Simulation summary

Mo(CH3NCH2)(N(CH3)2)3 adsorbed on Mo/N-terminated β-Mo2N(001) was studied in rev-vdW-DF2, where its shortest Mo–N bond length between adsorbate and surface equals 2.15 Å, its shortest molybdenum-molybdenum bond from adsorbate to surface equals 2.63 Å, its shortest C–Mo bond length between adsorbate and surface equals 2.37 Å, its shortest H–Mo bond length between adsorbate and surface equals 2.03 Å, its shortest N–Mo bond length between adsorbate and surface equals 2.14 Å and its d(Mo–C) in the adsorbate equals 2.24 Å.
One NH3 molecule in hydrogenated amorphous SiC with 42 atomic percent hydrogen (simulated as Si₄₀C₄₄H₆₀) (most stable location in one simulation box, center-to-nearest-atom distance in undisturbed glass: 2.8 Å, shortest H···H contact: 2.36 Å) was studied in r2SCAN on r2SCAN+rVV10 geometries (remark: not checked against measurements; the glass is a bond-switching model), where its ΔE_sol (free gas → dissolved state, negative if exothermic) equals -0.26 eV.
Within transition-state theory on HSE06-D3(BJ)//r2SCAN+rVV10, the reaction O-H* + HfCl4 → O-HfCl3* + HCl at a full inhibitor layer of ethanol (bound by EtOH + OH* → C2H5O* + H2O; 4.5 per nm²), less one molecule per cell, on hydroxylated m-ZrO₂(1̄11) slab carrying 4.5 bridging OH per nm² (1.33 nm² supercell, gas pressure 10 Pa) (remark: not checked against measurements; from a constrained structure, not a true saddle; the true top may be higher; with estimated vibrations) is found to have an Arrhenius activation energy at 250 °C, relative to the adsorbed state of 0.58 eV, a decadic logarithm of the rate coefficient in s⁻¹ for reaction out of the adsorbed state at 250 °C of 7.5 and a log10 of the reaction probability per surface collision at 250 °C of 0.0.
Within r2SCAN+rVV10, the reaction [C2H5O]* + HfCl4 → Cl* + [C2H5O]HfCl3 at a full inhibitor layer of ethanol (bound by EtOH → C2H5O* + H*; 5.1 per nm²) on bare C54-TiSi₂(001) slab (supercell area of 1.57 nm²) (remark: the slab has a lower form) is found to have a Bader net atomic charge of the reacting Si at the saddle point of 0.47 e, a Bader net atomic charge of the reacting O at the saddle point of -1.22 e, a Bader net atomic charge of the reacting Hf at the saddle point of 2.48 e and a Bader net atomic charge of the reacting Cl at the saddle point of -0.74 e.
Y single atom on a free-standing 1H-MoS₂ monolayer with a single O-for-S substitution in the top S layer was studied in rev-vdW-DF2 on r2SCAN+rVV10 geometries (remark: not checked against measurements), where its permeation barrier through the sheet from the upper side, relative to the adsorption site where the atom lands equals 4.92 eV and its through-sheet diffusion barrier from below, starting at the landing site equals 3.69 eV.
gaseous RhCp(N2)⁺ (doublet, cation of: (cyclopentadienyl)(dinitrogen)rhodium) was studied in ωB97X-D3(BJ), where its ZPE equals 2.522 eV.
The Mo_Be defect in bromellite (beryllium oxide) (at the chemical-potential limit giving the lowest formation energy, Δμ(Mo) = 0 eV, Δμ(Be) = -2.78 eV (elemental references)) was studied in r2SCAN with HSE06 band edges (remark: an unsure finite-size correction; not checked against measurements), where its defect formation energy at the valence band maximum (q = +4) equals -4.77 eV, its defect formation energy at the valence band maximum (q = +3) equals -4.09 eV, its defect formation energy at the valence band maximum (q = +2) equals -2.62 eV and its defect formation energy at the valence band maximum (q = -3) equals 30.85 eV.
Interstitial F next to interstitial H in bixbyite In2O3 in Ia-3 (in its lowest form at each charge) was studied in HSE06 (remark: not checked against measurements), where its donor level (0/1+) above Ev equals 0.31 eV, its ∂(ε(+1/0) − E_VBM)/∂P equals -5 meV/GPa and its rate of change with pressure of EC − ET for the (+1/0) level equals 42 meV/GPa.
the first transition state in the aqueous cleavage of the Si-O bond of Si(OCH3)2(CH2OC(O)(C(CH3)(=CH2)))-OCH3 by acid hydrolysis with H3O⁺ (3 further explicit waters, etchant at 1 mol/L, associative path; at this point: Si-O forms and H transfer) was studied in ωB97M-V/SMD//B3LYP-D4, where its bond order (Wiberg) of the Si–O linkage to the departing fragment equals 0.76, its IAO charge on the central Si atom equals 1.76 e, its q_IAO(leaving O) equals -0.75 e and its Wiberg bond index (WBI) for the incipient Si–O bond equals 0.19.
Within B3LYP-D4/C-PCM, the first intermediate in the aqueous cleavage of the Si-O bond of Si(OH)3-OAs(OH)2 (a cluster model of arsenic-doped oxide) by HF with H3O⁺ (3 further explicit waters, etchant at 1 mol/L, its parts already together, associative path; at this point: adduct) is found to have a Si–O distance to the leaving group of 1.660 Å, a length of the new Si-F bond of 1.700 Å and an angle between the newly bound group and the leaving group at the reaction center of 95 deg.
Within ωB97X-D3(BJ), the BCl₃ + SiH₂Cl₂ → BCl₂SiHCl₂ + HCl silylation transition state in the gas phase (S = 0 pathway) is found to have a H-Cl distance (forming bond) of 1.48 Å and a Mayer's bond order for the nascent hydrogen-chlorine bond of 0.51.
Within r2SCAN, the Σ33 (225)[1-10] symmetric tilt grain boundary in diamond-cubic Si (remark: not checked against measurements) is found to have a separation work of 2.56 J/m².
the gas-phase dissociative ionization e⁻ + BCpCl2 → BCl2 + Cp⁺ + 2 e⁻ was studied in PBE0-D3(BJ)//ωB97X-D3(BJ) (remark: not checked against measurements), where its thermochemical threshold Eth(0 K) equals 11.76 eV.
Within LAK ΔSCF on r2SCAN geometries, an O atom (bonded to 1 Ta at 1.72 Å; 4.0 Å into the amorphous Ta2O5 from the electrode's outer plane) in a stack of Ta₂O₅ (amorphous) contacted on both sides by TiN(001) (remark: atoms' shifts narrowly missed their lab check; one small model of the interface; the shift's zero is unsure by a few tenths of an eV) is found to have an O 1s XPS chemical shift referenced to the average binding energy of amorphous Ta₂O₅ sites 3 to 5.5 Å from the metal of -0.86 eV.
tetragonal KAu₄In₂ in I4/mcm, No. 140 (crystal structure from r2SCAN) was studied in PBEsol + Boltzmann transport with a constant mean free path (remark: not checked against measurements), where its orbital MR (B ⊥ I, Bλ = 100 T nm, three-axis average) equals 7.8 %, its orbital MR (B ⊥ I, Bλ = 1000 T nm, three-axis average) equals 110 %, its longitudinal Lorentz-force magnetoresistance Δρ/ρ0 (three-axis mean, B × mean free path = 100 T nm) equals 4.5 % and its longitudinal Lorentz-force magnetoresistance Δρ/ρ0 (three-axis mean, B × mean free path = 1000 T nm) equals 48 %.
Within PBEsol ΔSCF on r2SCAN+rVV10 geometries, an O atom (bonded to C, and to Hf of the surface; O-C 1.27 Å, O-surface Hf 2.19 Å) of intact adsorbed Mo(CO)6 on bare monoclinic HfO2(-111) (coverage 0.76 per nm²) (remark: not checked against measurements) is found to have a core-level O 1s binding-energy shift (relative to O bonded to C in gaseous hexacarbonylmolybdenum) of -3.29 eV.
Within scalar-relativistic r2SCAN, a two-atom system of uncharged Sn and Ta in free space (zero of energy at infinitely separated atoms, lowest electronic state obtained) (remark: not checked against measurements) is found to have an energy relative to the separated atoms at R = 0.4 Å of 8075.2 eV, an energy relative to the separated atoms at R = 0.45 Å of 5561.7 eV, an energy relative to the separated atoms at R = 0.5 Å of 3944.6 eV, an energy relative to the separated atoms at R = 0.6 Å of 2140.7 eV, an energy relative to the separated atoms at R = 0.7 Å of 1224.5 eV and an energy relative to the separated atoms at R = 0.8 Å of 718.9 eV.
the gas-phase abstraction WF5 + H → WF4 + HF was studied in PW6B95-D3(BJ)//ωB97X-D3(BJ) (remark: the same calculation in ωB97M-V missed its lab check on activation energies; spin-contaminated; strong spin-orbit coupling is left out), where its enthalpy of activation at 298 K (singlet pathway, from separated reactants) equals 47.7 kJ/mol.
the reaction Ru(tmm)(CO)3* → Ru(tmm)(CO)2* + CO* on Ru(0001) precovered with 10.1 O per nm² (1.59 nm² cell, tmm: trimethylenemethane) was studied in harmonic transition-state theory on RPBE//rev-vdW-DF2 (remark: may be too fast, as any rise to the separated fragments isn't counted), where its log10 of the probability of reaction per impinging gas molecule at 300 °C, provided the layer does not block it equals -19.6.
Within transition-state theory on r2SCAN+rVV10, one Xe atom in methylated silica glass (SiCOH) with three Si atoms for every two methyl groups (simulation cell Si₂₇C₁₈O₄₅H₅₄) (at the limiting aperture of a single model cell, centered 1.54 Å from the closest atom of the undeformed glass, with a nearest contact of 2.90 Å from diffusant Xe to network H) (remark: not checked against measurements; the glass is a bond-switching model; uncertain by an order of magnitude or more; a real film may be far more permeable) is found to have a decimal logarithm of the permeability P (mol m⁻¹ s⁻¹ Pa⁻¹) of that simulation cell in the dilute-gas limit at 25 °C of -29.9, a decimal logarithm of the permeability P (mol m⁻¹ s⁻¹ Pa⁻¹) of that simulation cell in the dilute-gas limit at 200 °C of -24.1 and a decimal logarithm of the permeability P (mol m⁻¹ s⁻¹ Pa⁻¹) of that simulation cell in the dilute-gas limit at 400 °C of -21.1.
Within optB88-vdW//rev-vdW-DF2, the CC(O)CHC(C)O/Mo(111) adsorption system (remark: the same calculation in rev-vdW-DF2 missed its lab check) is found to have an E_form (ref. CH₄(g), H₂O(g), H₂(g)) of 4.46 eV.
Within optB88-vdW//r2SCAN+rVV10, the reaction BCl3 → BCl2* + Cl* (opening one of the surface's Si-O bonds) on dehydrated amorphous SiO₂ with 1.4 free OH groups per nm² and strained, exposed Si atoms (supercell area of 1.45 nm²) (remark: r2SCAN+rVV10 missed its lab check on barriers; one patch of a glass that a learned potential made; the slab has a lower form) is found to have an Ea from the adsorbed state of 0.26 eV and a transition-state energy referenced to the reactants at infinite separation of -0.35 eV.
Within ωB97X-D3(BJ), gaseous CuEt⁻ (doublet, anion of: ethylcopper) is found to have a ZPE of 1.708 eV, a lowest normal-mode frequency (harmonic) of 186 cm⁻¹ and a maximum harmonic wavenumber ν̃_max of 3078 cm⁻¹.
Within r2SCAN+rVV10, one Ar atom on free-standing monolayer 1H-MoS2 with two neighbouring S vacancies in the upper face (remark: r2SCAN+rVV10 missed its lab check on the few such cases measured) is found to have an adsorption energy (in its physisorption well on the upper side, negative if bound) of -0.141 eV.